Simulation summary

## P21/c monoclinic phase of ZrO2 with Dy dopants at 12.5% of cation sites and charge-neutralizing O vacancies at 3.12% of sites, zero pressure, one Zr28Dy4O62 SQS
r2SCAN+rVV10 results
effective coordination number (ECN) of Dy: 6.6
mean interatomic distance from Dy to its bonded neighbors: 2.290 angstrom
effective coordination number (ECN) of Zr: 6.5
mean interatomic distance from Zr to its bonded neighbors: 2.136 angstrom
effective coordination number (ECN) of O: 3.4
mean interatomic distance from O to its bonded neighbors: 2.149 angstrom

## cuprite Cu2O, copper-site gallium
r2SCAN meta-GGA results
Q_Bader(Ga), q = +2: 1.15 e
Q_Bader(Ga), q = +1: 0.98 e
Q_Bader(Ga), q = 0: 0.74 e

## pristine CoSi2(111) terminated by a complete Si–Co–Si triple layer, O atom (in OH; bonded to H, and to Si and Co of the surface; donating an H bond to O) of reacted H2O2 (split into OH (on Si) and OH (on Co and Si)), coverage 0.91 × 10¹⁴ cm⁻²
PBEsol ΔSCF on r2SCAN+rVV10 geometries results
remark: its lab check passed, but had no case like this; other products may be lower
O 1s XPS peak position on a Fermi-referenced binding-energy scale calibrated with one measured line: 531.81 eV

## gaseous (CH2SiCl2)2, name: 1,1,3,3-tetrachloro-1,3-disilacyclobutane
r2SCAN-D4//ωB97X-D3(BJ) results
ionization energy (adiabatic): 9.40 eV

## GeO2 on Ge(001) (model 2), O atom (bonded to 2 Ge at 1.76 Å with an angle of 143°; 1.7 Å into the Ge from the interface) in a stack
HSE06 hybrid DFT results
remark: one small model of the interface
q_IAO(O) in the ground state: -0.82 e

## dried amorphous SiO2 surface with strained, exposed Si and a free OH density of 1.4 nm⁻², C atom (bonded to O and 2 C; one of 2 alike) of intact adsorbed acetylacetone (enol), coverage 0.69 × 10¹⁴ cm⁻²
r2SCAN on r2SCAN+rVV10 geometries results
remark: one small patch, and a learned potential made the glass; the surface is metastable, as it has a lower form; at best metastable, as a reacted form is lower; less sure, as electrons probably drifted into a level that the hole pulls down
q_Bader(C) with the core hole (hole charge included): -0.39 e
screening electrons gained by the adsorbate with the core hole (Bader count, which overstates charge transfer): 0.13

## Nb2CP (P63/mmc, hexagonal), r2SCAN-relaxed structure
HSE06 hybrid DFT results
vF (Fermi-surface average): 7.68 ×10⁵ m/s

## the aqueous cleavage of the Si-O bond of SiH2(SiH3)-OH (a cluster model of silicon) by HF, 3 further explicit waters, etchant at 1 mol/L, associative path
LC-ωPBE-D3(BJ)/SMD//B3LYP-D4 results
remark: this method missed its lab check; no saddle was found, so a constrained structure stands in for it
ΔG(separated reactants → Si-O cleavage TS3) at 25 °C: 18.1 kJ/mol